Calculated properties

According to PET-OMat-S (machine-learned potential), GaAl₂InAsPSb₂ (P1) (1 + 1 superlattice) has a G_VRH of 30.88 GPa, an aggregate Young's modulus Y (VRH) of 77.93 GPa, a maximum phonon frequency at Γ (simulation cell) of 388.1 cm-1, a Poisson's ratio (Hill) of 0.262, a Vickers hardness predicted by an empirical model of 4.662 GPa and a longitudinal sound speed in the polycrystalline material of 4.621 km/s.
According to r2SCAN meta-GGA, Al₂NbTi (P4/mmm) (3 + 3 superlattice) (remark: doubtful) has a G_VRH of 78.70 GPa, an aggregate Young's modulus Y (VRH) of 198.4 GPa, a Poisson's ratio (Hill) of 0.261, a longitudinal sound speed in the polycrystalline material of 7.016 km/s, a transverse sound velocity v_t of the polycrystalline aggregate of 3.993 km/s and a Debye temperature derived from elastic moduli of 520.3 K.
According to PET-MAD-S 1.6 (machine-learned potential), CVMo (P-3m1) (2 + 2 superlattice) has a G_VRH of 107.3 GPa, an aggregate Young's modulus Y (VRH) of 279.0 GPa, an elastic stiffness constant C11 of 426.2 GPa, an elastic stiffness constant C12 of 115.0 GPa, an elastic stiffness constant C13 of 146.8 GPa and an elastic stiffness constant C33 of 425.0 GPa.
At the PET-OMAD-S (machine-learned potential) level, Ca2PdIrIn (Pmmm) (1 + 1 superlattice) shows a G_VRH of 31.85 GPa, an aggregate Young's modulus Y (VRH) of 83.85 GPa, a Poisson's ratio (Hill) of 0.316, a longitudinal sound speed in the polycrystalline material of 3.984 km/s, a transverse sound velocity v_t of the polycrystalline aggregate of 2.065 km/s and a Debye temperature derived from elastic moduli of 245.8 K.